Simulation summary

- bare WC(0001), ending in W, recoil ejection of W from the surface, outward normal impulse on an outermost tungsten atom bound to the surface via 3 carbon neighbors, recoil energy 13.21 eV, one trajectory in a 0.88 nm² simulation cell at 0 K: r²SCAN molecular dynamics elevation of W relative to its starting height at an elapsed time of 173.84 fs 3.52 angstrom, elevation of W relative to its starting height at an elapsed time of 231.03 fs 4.02 angstrom, elevation of W relative to its starting height at an elapsed time of 303.81 fs 4.52 angstrom